| Formula | Space group | Case | lab value | Method | Result |
|---|---|---|---|---|---|
| HgCrO4 | #15 | - | - | r2SCAN+U | formation energy -1.25 eV/atom |
| Sc5As3Se2 | #164 | - | - | r2SCAN | shear modulus 59 GPa; Young's modulus 144 GPa |
| SbSe2 | #12 | - | - | r2SCAN+rVV10 | density 5.64 g/cm³; energy above competing phases -2 meV/atom; cohesive energy 2.98 eV/atom |
| chalcostibite CuSbS2 | - | - | formation enthalpy = -119 kJ/mol (298 K, EMF) | rev-vdW-DF2 | formation energy -0.22 eV/atom |
| Ta3V4Sn3C5 | #160 | - | - | r2SCAN | bulk modulus 161 GPa |
| Sr4PtO6 | #167 | - | - | r2SCAN | shear modulus 55 GPa; Young's modulus 140 GPa |
| Ti3N | #167 | (01-12)-oriented surface | - | r2SCAN | work function 3.88 eV |
| Th3ZrTiN5 | Cm | - | - | PBEsol | density 10.64 g/cm³; energy above competing phases 152 meV/atom; states at Fermi level 0.43 per eV per atom |